According to perturbation theory (r2SCAN), ZnBe4S5 (C2, monoclinic) has a clamped-ion permittivity ε_∞ used for AMSET transport calculations of 5.1.
At the perturbation theory (r2SCAN) level, Ba2Mg2SnN4 (Ibam, orthorhombic) (temperature: 300, bands: hse06, carriers: electrons, doping: 19) shows a clamped-ion permittivity ε_∞ used for AMSET transport calculations of 6.1.
At the perturbation theory (r2SCAN) level, MgSb2I2 (R-3m, rhombohedral) (temperature: 300, bands: hse06, carriers: holes, doping: 19) shows a clamped-ion permittivity ε_∞ used for AMSET transport calculations of 6.8.
At the perturbation theory (r2SCAN) level, Li4MgSeS2 (R-3m, rhombohedral) (temperature: 300, bands: hse06, carriers: holes, doping: 19) shows a clamped-ion permittivity ε_∞ used for AMSET transport calculations of 4.2.
At the r²SCAN level, HfZrN2I2 (Pmm2, orthorhombic) (temperature: 300, carriers: holes, doping: 19) shows a clamped-ion permittivity ε_∞ used for AMSET transport calculations of 5.7.
According to r²SCAN, CuAlTeSe (Pmm2, orthorhombic) (temperature: 300, carriers: holes, doping: 19) has a clamped-ion permittivity ε_∞ used for AMSET transport calculations of 7.8, an ε_static as supplied to AMSET of 9.8, an effective polar-optical-phonon (POP) energy of 36 meV and a longitudinal elastic constant supplied to AMSET of 102 GPa.
According to perturbation theory (r2SCAN), PdPt2S6 (P21/c, monoclinic) (temperature: 300, bands: hse06, carriers: holes, doping: 19) has a clamped-ion permittivity ε_∞ used for AMSET transport calculations of 10.4.